Computed values

| compound | space group | theory | remark | CBM effective mass [m0] |
|---|---|---|---|---|
| GeSb2Se2Te2 | R3m | r²SCAN+rVV10 | - | 0.17 |
| In3Sb3SeTe2S6 | Cm | PBE+D3(BJ) | doubtful: the gap is so narrow that the bands may be inverted | 0.25 |
| YScTa2O8 | P2 | LDA | - | 2.60 |
| CdZnSiS4 | Imma | PBE | - | 0.16 |